{"formula": "Hf3SiN(1 1 0) surface", "sg": "Cmcm", "case": "slab thickness = 6.4 Å", "xc": "HSE06", "work function Φ [eV]": 3.54}
{"formula": "TaPtAl(1 1 0) surface", "sg": "F-43m", "case": "slab thickness = 6.4 Å", "xc": "PBEsol", "work function Φ [eV]": 4.45}
{"formula": "Nb8W2Mo(1 1 0) surface", "sg": "C2/m", "case": "slab thickness = 8.5 Å", "xc": "r2SCAN", "work function Φ [eV]": 3.86}
{"formula": "RuPtNi3Al5(1 1 0) surface", "sg": "P4mm", "case": "slab thickness = 6.3 Å", "xc": "r2SCAN", "work function Φ [eV]": 4.83}
{"formula": "MgZr3N4(1 0 0) surface", "sg": "I4/mmm", "case": "slab thickness = 11.3 Å", "xc": "r2SCAN", "work function Φ [eV]": 2.07}
{"formula": "Zr3TiAs4(11-20) surface", "sg": "P3m1", "case": "slab thickness = 3.7 Å", "xc": "LDA", "work function Φ [eV]": 4.80}
{"formula": "WMoAl2", "sg": "P4mm", "case": "(110) surface, 11.4 Å film", "xc": "r2SCAN", "work function Φ [eV]": 4.60}
{"formula": "SrMgAl4(10-10) surface", "sg": "P6/mmm", "case": "slab thickness = 16.1 Å", "xc": "PBEsol", "work function Φ [eV]": 4.07}
{"formula": "W2Al5(1 0 0) surface", "sg": "P4/mbm", "case": "slab thickness = 18.2 Å", "xc": "HISS", "work function Φ [eV]": 4.73}
{"formula": "Sc2AlSi2", "sg": "P4/mbm", "case": "(100) surface, 19.6 Å film", "xc": "r2SCAN", "work function Φ [eV]": 3.57}
{"formula": "LaIrAl3", "case": "thin film exposing the (100) face, around 9 Å in thickness", "xc": "rVV10", "work function Φ [eV]": 4.00}
{"formula": "Au6In2Sn(1 0 0) surface", "sg": "C2/m", "case": "slab thickness = 4.3 Å", "xc": "PBEsol", "remark": "doubtful", "work function Φ [eV]": 4.31}
{"formula": "Nb3N", "sg": "Pnma", "case": "(100) surface, 8.2 Å film", "xc": "HISS+SOC", "work function Φ [eV]": 3.58}
{"formula": "Y3RhNi", "sg": "P21/m", "case": "(010) surface, 5.9 Å film", "xc": "HISS", "work function Φ [eV]": 2.67}
{"formula": "HfCo6Si6", "sg": "P6/mmm", "case": "(10-11) surface, 11.0 Å film", "xc": "HSE06", "work function Φ [eV]": 5.10}
{"formula": "TaSn3S6Se2", "case": "neutral S vacancy defect (Vac_S) (site 6 of 6) in a sheet, cell size N_atoms = 36", "xc": "r2SCAN", "remark": "doubtful", "work function Φ [eV]": 5.24}
{"formula": "Pd2AuSi4(11-20) surface", "sg": "R-3m", "case": "slab thickness = 9.7 Å", "xc": "r²SCAN+SOC", "work function Φ [eV]": 4.59}
{"formula": "ScInAl", "case": "thin film exposing the (11-20) face, ≈14 Å thick, Al → Cd substitution at the outermost Al sites", "xc": "optB88-vdW", "work function Φ [eV]": 4.50}
{"formula": "Sc5GeS4", "case": "thin film exposing the (110) face, slab thickness ca. 12 Å, Miller indices {210} in the underlying cubic lattice, Y substitution at the outermost Sc positions", "xc": "PBEsol", "work function Φ [eV]": 2.38}
{"formula": "La2NiCuGe2(11-20) surface", "sg": "P-6m2", "case": "slab thickness = 6.2 Å", "xc": "r2SCAN", "work function Φ [eV]": 3.50}
{"formula": "Mg4PdAl(1 0 0) surface", "sg": "I422", "case": "slab thickness = 10.1 Å", "xc": "r2SCAN", "work function Φ [eV]": 3.59}
{"formula": "MgHfBi(1 0 0) surface", "sg": "P4/nmm", "case": "slab thickness = 10.8 Å", "xc": "HISS+SOC", "work function Φ [eV]": 3.99}
{"formula": "Ti3In3Al2(10-10) surface", "sg": "P-62m", "case": "slab thickness = 12.8 Å", "xc": "HSE06", "work function Φ [eV]": 3.94}
{"formula": "BaRh2Ge2(1 0 1) surface", "sg": "I4/mmm", "case": "slab thickness = 3.9 Å", "xc": "BEEF-vdW", "work function Φ [eV]": 4.40}